First-principles data

the study of doping limits (r2SCAN, against HSE06's band edges) predicts that zinc-blende InP has an E_CBM − E_pin for n-type doping of -0.95 eV, a p-type Fermi level limit above E_v of -0.42 eV and a lower of the n-type and p-type doping limits of -0.95 eV.

the study of doping limits (r2SCAN+rVV10, against HSE06's band edges) gives orthorhombic Zn2GaO2N (Cmc2_1) an E_CBM − E_pin for n-type doping of -0.64 eV and a p-type Fermi level limit above E_v of 2.19 eV.

the study of doping limits (r2SCAN, against HSE06's band edges) gives tetragonal CaB2C2 (I4/mcm) an E_CBM − E_pin for n-type doping of -1.887 eV and a p-type Fermi level limit above E_v of -0.24 eV.

the study of doping limits (r2SCAN, against HSE06's band edges) gives scheelite-type CaMoO4 (I41/a) an E_CBM − E_pin for n-type doping of -0.37 eV and a p-type Fermi level limit above E_v of 1.24 eV.

the study of doping limits (r2SCAN+rVV10, against HSE06's band edges) predicts that orthorhombic Na2TeO4 (Pbcn) has an E_CBM − E_pin for n-type doping of 0.40 eV.

the study of doping limits (r2SCAN, against HSE06's band edges) predicts that rhombohedral InAlO3 (R-3) has an E_CBM − E_pin for n-type doping of -0.15 eV and a p-type Fermi level limit above E_v of 1.40 eV.

the study of doping limits (r2SCAN, against HSE06's band edges) gives tetragonal Zn2SnSiAs4 (I-4) an E_CBM − E_pin for n-type doping of 0.19 eV and a p-type Fermi level limit above E_v of -0.21 eV.

the study of doping limits (r2SCAN, against HSE06's band edges) gives monoclinic Nd4N2S3 (C2/m) an E_CBM − E_pin for n-type doping of -0.92 eV, a p-type Fermi level limit above E_v of 0.76 eV and a lower of the n-type and p-type doping limits of -0.92 eV.

the study of doping limits (r2SCAN+rVV10, against HSE06's band edges) gives trigonal ZnSb4Te7 (P-3m1) an E_CBM − E_pin for n-type doping of 0.49 eV.

the study of doping limits (r2SCAN, against HSE06's band edges) predicts that SrSnN2 (Pna21) has an E_CBM − E_pin for n-type doping of -0.56 eV, a p-type Fermi level limit above E_v of 0.94 eV and a lower of the n-type and p-type doping limits of -0.56 eV.

the study of doping limits (r2SCAN+rVV10, against HSE06's band edges) predicts that Ga3AsS3 (Cm) has an E_CBM − E_pin for n-type doping of 0.419 eV and a p-type Fermi level limit above E_v of 0.30 eV.

the study of doping limits (r2SCAN, against HSE06's band edges) gives orthorhombic Al2SnO5 (Cmcm) an E_CBM − E_pin for n-type doping of 1.67 eV and a p-type Fermi level limit above E_v of 1.90 eV.

the study of doping limits (r2SCAN+rVV10, against HSE06's band edges) predicts that Ag2HgSiS4 (Pmn21) has an E_CBM − E_pin for n-type doping of 0.62 eV and a p-type Fermi level limit above E_v of 0.26 eV.

the study of doping limits (r2SCAN+rVV10, against HSE06's band edges) gives hexagonal AlS (P6_3/mmc) an E_CBM − E_pin for n-type doping of -1.05 eV.

the study of doping limits (r2SCAN+rVV10, against HSE06's band edges) predicts that tetragonal CuIn3Sb2Te2 (P-4m2) has an E_CBM − E_pin for n-type doping of -0.18 eV and a lower of the n-type and p-type doping limits of -0.18 eV.

the study of doping limits (r2SCAN+rVV10, against HSE06's band edges) predicts that trigonal HfSeS (P3m1) has an E_CBM − E_pin for n-type doping of -0.92 eV.